First-principles data

We ran PBEsol, harmonic on Tb2AgZn [P4/mmm, no. 123] and found that its highest phonon frequency calculated with PBEsol is 148 cm-1, its PBEsol minimum phonon frequency ω_min (negative if imaginary, otherwise set to 0) is 0 cm-1, its lowest Γ-point optical phonon frequency (PBEsol, negative if imaginary) is 77 cm-1, its average Zn vibrational frequency (PBEsol) is 111 cm-1, its Zn RMS thermal displacement per Cartesian direction at 298 K from PBEsol is 0.117 Å and its Zn RMS thermal displacement per Cartesian direction at 0 K from PBEsol is 0.0511 Å.
When Ca3N [P-3m1] is calculated with PBEsol, the e-ph-limited resistivity at 300 K, minimised over current direction is 6.94 uOhm cm, the electrical resistivity anisotropy ratio (max/min) is 28.18 and the resistivity of a square wire of width 8 nm at 300 K is 18.7 uOhm cm.
When Nb4CoGe3 [I4/mcm, no. 140] is calculated with r²SCAN, the atomic volume is 16 Å^3/atom.
When Na2SiAs2 [Ibam, no. 72] is calculated with r²SCAN+rVV10, the static dielectric constant ε0 is 14.
When BaLa7Bi8 [Fm-3m, no. 225] is calculated with anisotropic Eliashberg theory in r²SCAN, the Tc (anisotropic Eliashberg, r2SCAN) is 0.0 K.
We ran r²SCAN+rVV10 on RaPdO2 [Cmcm, no. 63] and found that its calculated VBM–CBM gap is 0.9 eV.
We ran r²SCAN on PtCuBe2 [P21] and found that its ΔEf is -0.4 eV atom⁻¹.
When Rb2Mg2HF5 [P4/mmm, no. 123] is calculated with HSE06, the calculated VBM–CBM gap is 7.5 eV.
We ran r²SCAN on Ca4MgRh3H12 [Im-3m] and found that its calculated VBM–CBM gap is 0.0 eV.
When Zr2Sb [I4/mmm] is calculated with r²SCAN, for the best-conducting or the mean polarisation, the ħω_p of the lowest plasmon (most conductive polarisation or polarisation average) is 17.51 eV.
When Rb3BrF [P3m1, no. 156] is calculated with optB86b-vdW, the total magnetic moment per atom is 0.0 Bohr magnetons per atom.
When Ba2CoS3 [Pnma, no. 62] is calculated with r²SCAN, the atomic volume is 26 Å^3/atom.